{"formula": "Co₃PdGeSi₃", "sg": "R3", "xc": "HSE06", "ΔE_f [eV/atom]": -0.22}
{"formula": "Cd₄Pt₂InAl", "sg": "P6̄m2", "xc": "PBEsol", "cell volume per atom [Å³ per atom]": 19.0}
{"formula": "Mo₃NbN₄", "sg": "I4/mmm", "xc": "r²SCAN+SOC", "density of states within about 0.2 eV of the Fermi energy [states/eV per atom]": 0.688}
{"formula": "Ta₂Ti₃Mn", "sg": "R3̄m", "xc": "SOGGA", "density of states within about 0.2 eV of the Fermi energy [states/eV per atom]": 0.844}
{"formula": "Al2PSb", "sg": "Cm", "xc": "HSE06", "ΔE_f [eV/atom]": -0.46}
{"formula": "Ru2CuAl", "sg": "P4/mmm", "xc": "PBEsol", "ΔE_f [eV/atom]": -0.11}
{"formula": "VMoIrAu", "sg": "Pmmm", "xc": "PET-OMat-S (machine-learned potential)", "cell volume per atom [Å³ per atom]": 15.0}
{"formula": "RuGe2", "sg": "C2/m", "case": "+0.5% uniaxial strain along [100]", "xc": "PET-MAD-S 1.6 (machine-learned potential)", "remark": "without LO-TO splitting", "highest-frequency Γ mode without LO–TO splitting [cm-1]": 311}
{"formula": "KHS", "sg": "P21/m", "xc": "r2SCAN", "total (electronic + ionic) dielectric constant": 5.8}
{"formula": "BaSrAg₂Te₂F₂", "sg": "P4mm", "xc": "PBEsol", "bulk elastic modulus [GPa]": 51}
{"formula": "CsRbGeF₄Br₂", "sg": "I4̄m2", "xc": "HSE12s", "polycrystalline shear modulus in the Voigt-Reuss-Hill approximation [GPa]": 4.56, "Young's modulus E in the Hill approximation [GPa]": 12.24, "highest Γ-point phonon frequency of the simulation cell [cm-1]": 606.8, "mixing energy relative to Rb₂GeF₄Br₂ and Cs₂GeF₄Br₂ in the I4/mmm structure [meV per atom]": 4.717, "Poisson's ratio from the Hill-averaged bulk and shear moduli": 0.344, "longitudinal sound speed in the polycrystalline material [km s⁻¹]": 2.324}
{"formula": "Cs₄Li₄Te₃Se", "sg": "I4mm", "xc": "PBEsol", "Debye characteristic temperature from elastic data [K]": 158.8}